Formula, Symmetry, Functional, Result
InIr2Mo, P4/mmm, r2SCAN, field gradient Vzz (Mo) 1.53 ×10²¹ V/m²; field gradient's asymmetry (Mo) 0.00; quadrupole coupling size (Mo) 0.815 MHz; highest NQR line (Mo) 0.244 MHz; field gradient Vzz (In) -5.64 ×10²¹ V/m²; field gradient's asymmetry (In) 0.00
Cu2YZr, P4/mmm, r2SCAN, elastic constant (C11) 135 GPa; elastic constant (C12) 82.6 GPa; elastic constant (C13) 63.9 GPa; elastic constant (C33) 159 GPa; elastic constant (C44) 33.4 GPa; elastic constant (C66) 48.2 GPa
Cu2Pd, I4/mmm, r2SCAN, energy of formation -0.1 eV/atom
Sc2Au7Zn12, P-3, r2SCAN, resistivity times mean free path along worst axis 19.0 ×10⁻¹⁶ Ω m²